Calculations on TiV3O8 (space group Cm) (-3.6% biaxial strain in the (001) plane, other dimensions held) with DFT-LDA yield a N(E) within ~0.4 eV of E$_{F}$ of 0.429 states/eV per atom, an electron spin polarization in an energy window around E$_{F}$ of 68.85 % and a largest local spin magnetic moment μ$_{spin}$ of 1.045 μ_B.
Calculations on WNbAl$_{10}$ (space group P312, No. 149) (under uniaxial strain of -2% in the [0001] direction) with r2SCAN meta-GGA (remark: doubtful) yield a N(E) within ~0.4 eV of E$_{F}$ of 0.272 states/eV per atom.
With r2SCAN meta-GGA, we obtain for ordered In$_{0.5}$Al$_{0.5}$MnSn (space group P4mm, No. 99) (FM) a N(E) within ~0.4 eV of E$_{F}$ of 0.460 states/eV per atom, an electron spin polarization in an energy window around E$_{F}$ of -31.56 % and a largest local spin magnetic moment μ$_{spin}$ of 3.373 μ_B.
With optB88-vdW, we obtain for TaMoS4 (space group C2/m) (+3% uniaxial strain along [010]) (remark: doubtful) a N(E) within ~0.4 eV of E$_{F}$ of 0.423 states/eV per atom.
With vdW-DF2, we obtain for RuTa$_{3}$O$_{8}$ (space group R$\bar{3}$, No. 148) (same cell size and shape as RuIr$_{3}$O$_{8}$) (remark: doubtful: the average over energy may be far from the value at the Fermi level itself, and can even change the other way) a N(E) within ~0.4 eV of E$_{F}$ of 0.407 states/eV per atom.
With DFT (PBE), we obtain for RuCoSi$_{4}$ (space group R$\bar{3}$m, No. 166) a N(E) within ~0.4 eV of E$_{F}$ of 0.428 states/eV per atom.
With DFT-LDA, we obtain for Sn$_{5}$CdO$_{6}$ (space group Pmm2, No. 25) (+1% (001) biaxial strain, out-of-plane dimension fixed) (remark: doubtful) a N(E) within ~0.4 eV of E$_{F}$ of 0.123 states/eV per atom.
With DFT (PBEsol), we obtain for Ta$_{4}$WVC$_{6}$ (space group P3m1, No. 156) (-3.6% (0001) biaxial strain, out-of-plane dimension fixed) a N(E) within ~0.4 eV of E$_{F}$ of 0.353 states/eV per atom.